Calculations on substitutional Li on the Si site (Li_{Si}) in 4H-SiC (P6_3mc) (4H, Si(k) site, neutral charge state, 3 unpaired electrons) with PBEsol (partly with r2SCAN force constants) + T-matrix (remark: not checked against measurements; leaves out scattering by the defect's spin or reorientation; the change in the bonds probably reaches beyond the atoms calculated; from a small supercell, whose images affect the defect strongly) yield a lowest resonance frequency of phonon scattering from scattering phase shifts, sharp and broad resonances alike of 6.4 THz.